HSE06 gives AgCuHgSiSe4(103) surface (I-4, #82) (Se-terminated, with Si beneath, from the bulk band edges) an ionization energy of 5.8 eV.

HSE06 gives Ni5O6(110) surface (C2/m, #12) (O-terminated, with Ni beneath, from the bulk band edges) an ionization energy of 6.8 eV.

HSE06 gives MgBeSi2P4(101) surface (I-4, #82) (terminated by half a plane of Mg, with P and Si beneath, from the bulk band edges) an ionization energy of 5.8 eV.

r²SCAN predicts that Mg2C(110) surface (Fm-3m, #225) (Mg2C-terminated, with Mg2C beneath, from the bulk band edges) has an ionization energy of 4.2 eV.

r2SCAN+rVV10 gives LiSrSb(101) surface (Pnma, #62) (Li-terminated, with Sb beneath, from the bulk band edges) an ionization energy of 3.8 eV.

r2SCAN+U predicts that K2FeP2O7(001) surface (P-421m, #113) (terminated by 2 K, with 2 O beneath, from the bulk band edges) has an ionization energy of 2.6 eV.

HSE06 gives Cr2(CN2)3(01-12) surface (R-3c, #167) (N-terminated, with C beneath, from the bulk band edges) an ionization energy of 7.0 eV.

r²SCAN gives Tl3PO4(11-20) surface (P63, #173) (Tl-terminated, with Tl beneath, from the bulk band edges) an ionization energy of 5.2 eV.

r²SCAN predicts that Ga(SO4)F(001) surface (C2/c, #15) (terminated by half a plane of Ga, with O beneath, from the bulk band edges) has an ionization energy of 9.7 eV.

r2SCAN+U+rVV10 gives K3Mo2Br9(10-11) surface (P63/m, #176) (Br-terminated, with K beneath, from the bulk band edges) an ionization energy of 6.3 eV.

r²SCAN gives Ba2Zr7O16(11-23) surface (R-3, #148) (terminated by 2 O, with 3 O beneath, from the bulk band edges) an ionization energy of 6.5 eV.

HSE06 predicts that NaLuP2S6(101) surface (P-1, #2) (S-terminated, with S and S beneath, from the bulk band edges) has an ionization energy of 6.7 eV.

HSE06 predicts that the (010) surface of Cu6Zn3Sn3Se4S8 (Cm) (ending in Zn3Sn3Se4S2 over Cu6S6, from the bulk band edges) has an ionization energy of 5.7 eV.

r2SCAN+rVV10 predicts that Sr2SeS(001) surface (P4/mmm, #123) (SrSe-terminated, with SrS beneath, from the bulk band edges) has an ionization energy of 5.1 eV.

HSE06 predicts that LiPrO2(001) surface (P21/c, #14) (O-terminated, with LiPrO beneath, from the bulk band edges) (remark: 4f levels left out) has an ionization energy of 6.3 eV.

HSE06 predicts that the (001) surface of GaPO4 (C2221) (ending in half a plane of Ga over O, from the bulk band edges) has an ionization energy of 9.7 eV.

HSE06 gives the (110) surface of Ba2TmNbO6 (Fm-3m) (ending in 2 O over Ba2TmNbO2, from the bulk band edges) (remark: 4f levels left out) an ionization energy of 6.7 eV.

r²SCAN predicts that Ga3AlN4(010) surface (Pm, #6) (Ga2N2-terminated, with GaAlN2 beneath, from the bulk band edges) has an ionization energy of 6.1 eV.

r²SCAN predicts that MgGeO3 ilmenite(01-12) surface (O-terminated, with O and Mg beneath, from the bulk band edges) has an ionization energy of 7.3 eV.

HSE06 gives Pr2TiO5(110) surface (Pnma, #62) (terminated by 2 O (out of 3 O), with O (out of 3 O) and Ti beneath, from the bulk band edges) (remark: 4f levels left out) an ionization energy of 6.5 eV.

r²SCAN predicts that β-LaSc3(BO3)4(11-23) surface (R32, #155) (O-terminated, with 2 O and B beneath, from the bulk band edges) has an ionization energy of 6.5 eV.

r2SCAN+U gives brownmillerite Ca2FeGaO5(010) surface (terminated by half a plane of O, with Ca beneath, from the bulk band edges) an ionization energy of 4.7 eV.

HSE06 gives Cu2CdSnSeS3(010) surface (Cm, #8) (CdSnSeS-terminated, with CuS beneath, from the bulk band edges) an ionization energy of 5.6 eV.

r²SCAN predicts that CaIr2P2(0001) surface (P3221, #154) (terminated by half a plane of CaIr, with P beneath, from the bulk band edges) has an ionization energy of 4.5 eV.

r²SCAN gives Ge5Si11(001) surface (Cm, #8) (terminated by half a plane of Ge, with Si beneath, from the bulk band edges) an ionization energy of 4.8 eV.

r2SCAN+rVV10 gives Sb2S6O21(001) surface (P-1, #2) (O-terminated, with O and S beneath, from the bulk band edges) an ionization energy of 9.2 eV.

r²SCAN gives B-type AlP3O9(100) surface (P21/c, #14) (terminated by 2 O, with Al beneath, from the bulk band edges) an ionization energy of 8.3 eV.

r2SCAN+rVV10 gives the (100) surface of Sn3WO6 (C2/c) (ending in 0.5 Sn (out of Sn2O) over half a plane of O, half a plane of O, O, Sn1.5O (out of Sn2O) and SnW, from the bulk band edges) an ionization energy of 5.5 eV.

HSE06 gives HgCdTe2(10-10) surface (P3m1, #156) (terminated by half a plane of HgTe, with CdTe beneath, from the bulk band edges) an ionization energy of 5.4 eV.

HSE06 gives the (010) surface of Ag2TeS3 (Cmc21) (ending in Ag2S2 over S, from the bulk band edges) an ionization energy of 6.6 eV.

HSE06 predicts that the (001) surface of Ba3SrMo4O16 (P1) (ending in Ba over O and O, from the bulk band edges) has an ionization energy of 6.5 eV.

HSE06 predicts that CoCr2Se4(20-1) surface (C2/m, #12) (Se-terminated, with Cr beneath, from the bulk band edges) has an ionization energy of 5.7 eV.